| Compound | Case | Functional | Remark | E_form from bulk monoclinic P21/c and free molecular H2O at 0 K [meV per cation] | Energy of the parent bulk crystal relative to the bulk monoclinic (P21/c) phase [meV per cation] |
|---|---|---|---|---|---|
| freestanding (011)-oriented antipolar Pbca HfO2 thin film with a thickness of 8 cation layers | planes indexed using lattice constants 10.0, 5.2, 5.0 Å, after adsorption of 6 H2O on each face of the 72 Å² cell | PBEsol on r2SCAN+rVV10 geometries | not checked against measurements | -22.2 | 42.3 |